Simulation summary

| Crystal | Space group | System | Theory | Result |
|---|---|---|---|---|
| RuNa2ONCl5 | Pmn2_1 | - | r2SCAN+rVV10 | D_calc 2.72 g/cm³; E_coh per atom 3.58 eV/atom |
| HfNaF5 | Cmcm | gap: HSE06, wavelength: 589, thickness: 500 | r2SCAN | theoretical Kane energy parameter of the lowest vertical band-to-band transition 0.09 eV |
| paraelectric Ta2Bi2SrO9 | I4/mmm | - | r2SCAN | E_f -2.58 eV/atom |
| AuPtSc2 | P4/mmm | - | r2SCAN, from the optical spectrum | Drude plasma energy ħω_p 6.37 eV |
| UCs2O4 | I4/mmm | temperature: 300 | Boltzmann equation in PET-OMat, on a structure that the potential relaxed and DFT didn't | κC/(κP + κC) at 300 K (phonon BTE, ML potential) 5 %; MLIP-BTE ratio of four-phonon to total scattering for heat-conducting modes at T = 300 K 12 %; mean free path above which phonons carry half of the heat at 300 K (Boltzmann transport, machine-learned potential) 11.2 nm |
| LuTe4 | P4/nmm | - | r2SCAN+rVV10 | E_f -0.72 eV/atom |
| rock salt LuSe | Fm-3m | - | r2SCAN | magnetic moment 0.00 μB/atom |
| NbCsN2 | I-42d | - | r2SCAN | E_f -1.01 eV/atom |
| GaPdY | Pnma | wavelength: 633, thickness: 10 | PBE | CIE 1976 a,b chroma 9; solar absorptance of a flat surface 39 %; T_vis (daylight, 10 nm thick film) 38 %; bandwidth of hyperbolic dispersion 0.00 eV; 633 nm reflectivity contrast between light polarizations 4 points |
| La3Ge2Cl3 | C2/m | - | r2SCAN+rVV10 | current spin polarisation (positive for majority spin) 0.0 %; rms Fermi velocity 3.69 10⁵ m/s; lowest intraband plasma frequency over all polarization directions 0.72 eV; ρλ product 44.8 10⁻¹⁶ Ω m²; resistivity–mean free path product along the most favorable axis 30.8 10⁻¹⁶ Ω m²; ρ × λ (worst-case axis) 321.2 10⁻¹⁶ Ω m² |
| Po(SeO3)2 | P-3 | - | r2SCAN+rVV10 | magnetic moment 0.00 μB/atom |
| Th2Rb2O5 | C2/m | - | PBE, of the electrons alone | refractive index (RI) 1.840; n_max − n_min 0.190 |